Simulation summary

amorphous Si94Ti6 oxide / HSE06 (remark: a learned potential made the glass) / calculated gap with tail states: 5.58 eV
amorphous La50Si26Al24 oxide / HSE06 (remark: a learned potential made the glass) / calculated gap with tail states: 5.34 eV
Si0.55Y0.36Al0.09O1.78 glass / r2SCAN (remark: a learned potential made the glass) / calculated gap with tail states: 4.76 eV
Ta0.44Al0.36La0.2O1.94 glass / HSE06 (remark: a learned potential made the glass) / calculated gap with tail states: 5.09 eV
Si0.45Y0.36Al0.19O1.72 glass / HSE06 (remark: a learned potential made the glass) / calculated gap with tail states: 5.62 eV
yttrium silicon aluminum oxynitride glass (Y0.36Si0.35Al0.29O1.117N0.372) / HSE06 (remark: a learned potential made the glass) / calculated gap with tail states: 4.41 eV
magnesium silicon oxynitride glass (Mg0.5Si0.5O1.167N0.222) / HSE06 (remark: a learned potential made the glass) / calculated gap with tail states: 4.21 eV
tantalum silicon yttrium oxynitride glass (Ta0.38Si0.37Y0.25O1.28N0.523) / r2SCAN (remark: a learned potential made the glass) / calculated gap with tail states: 2.93 eV
silicon aluminum yttrium oxynitride glass (Si0.55Al0.27Y0.18O1.291N0.323) / r2SCAN (remark: a learned potential made the glass) / calculated gap with tail states: 3.69 eV
silicon tantalum titanium oxynitride glass (Si0.45Ta0.45Ti0.1O1.255N0.647) / HSE06 (remark: a learned potential made the glass) / calculated gap with tail states: 3.27 eV
Al0.5Mg0.36Si0.14O1.39 glass / HSE06 (remark: a learned potential made the glass) / calculated gap with tail states: 5.05 eV
amorphous Si47Ta38Y15 oxynitride with 40% N / r2SCAN (remark: a learned potential made the glass) / calculated gap with tail states: 2.56 eV
amorphous Si78Al22 oxide / HSE06 (remark: a learned potential made the glass) / calculated gap with tail states: 6.30 eV
amorphous Al50Si18Y18Ta14 oxide / HSE06 (remark: a learned potential made the glass) / calculated gap with tail states: 5.29 eV
a-MgO-Al₂O₃-Ta₂O₅ (molar ratio 72.6:22.3:5.1) / HSE06 (remark: a learned potential made the glass) / calculated gap with tail states: 4.68 eV
Al0.47Si0.35Y0.18O1.68 glass / HSE06 (remark: a learned potential made the glass) / calculated gap with tail states: 5.58 eV
amorphous Al55Ta45 oxide / HSE06 (remark: a learned potential made the glass) / calculated gap with tail states: 5.04 eV
Al0.405Y0.26Si0.185Sc0.15O1.59 glass / HSE06 (remark: a learned potential made the glass) / calculated gap with tail states: 5.45 eV
amorphous Si54.5Al40.5Y5 oxynitride with 40% N / HSE06 (remark: a learned potential made the glass) / calculated gap with tail states: 4.08 eV
Si0.64Y0.36O1.82 glass / r2SCAN (remark: a learned potential made the glass) / calculated gap with tail states: 4.83 eV
amorphous La50Al29Si21 oxide / HSE06 (remark: a learned potential made the glass) / calculated gap with tail states: 5.45 eV
amorphous Si51.5Al40.5Y8 oxide / HSE06 (remark: a learned potential made the glass) / calculated gap with tail states: 5.83 eV
lanthanum silicon oxynitride glass (La0.64Si0.36O1.023N0.438) / HSE06 (remark: a learned potential made the glass) / calculated gap with tail states: 3.90 eV
La0.5Si0.43Ta0.07O1.78 glass / HSE06 (remark: a learned potential made the glass) / calculated gap with tail states: 5.54 eV
amorphous Al40.5Y26Si18.5Ta15 oxide / HSE06 (remark: a learned potential made the glass) / calculated gap with tail states: 5.19 eV
Si0.44Mg0.36Al0.2O1.54 glass / r2SCAN (remark: a learned potential made the glass) / calculated gap with tail states: 4.21 eV
amorphous Ta45Al35La20 oxide / HSE06 (remark: a learned potential made the glass) / calculated gap with tail states: 5.06 eV
silicon aluminum strontium oxynitride glass (Si0.495Al0.405Sr0.1O1.033N0.443) / HSE06 (remark: a learned potential made the glass) / calculated gap with tail states: 4.34 eV
Al0.405Si0.345Y0.15Ti0.1O1.72 glass / HSE06 (remark: a learned potential made the glass) / calculated gap with tail states: 4.80 eV
lanthanum silicon aluminum oxynitride glass (La0.41Si0.35Al0.24O1.218N0.305) / HSE06 (remark: a learned potential made the glass) / calculated gap with tail states: 4.29 eV